- ZrW2O8 in P213, self-trapped hole: r²SCAN stabilisation energy of the self-trapped state 1.04 eV, level position above the VBM 2.64 eV, lattice deformation energy 1.60 eV
- CuGa₂O(SeO₃)₃ in Pmna: r²SCAN calculated band-gap energy 0.8 eV